Calculated properties

formula & case & functional & remark & vacuum-level shift upon adsorption (vs. the adsorbate-free surface) [eV] \\
\hline
bare Ge(100) in the p(2×2) buckled-dimer reconstruction & intact adsorbed MoO2Cl2, coverage = 0.78/nm2 & r2SCAN on r2SCAN+rVV10 geometries & - & 0.44 \\
β-Si$_{3}$N$_{4}$ (0001) surface without adsorbates & intact adsorbed acetic acid, coverage = 0.67/nm2 & r2SCAN on r2SCAN+rVV10 geometries & the surface is metastable, as it has a lower form; at best metastable, as a reacted form is lower & -0.08 \\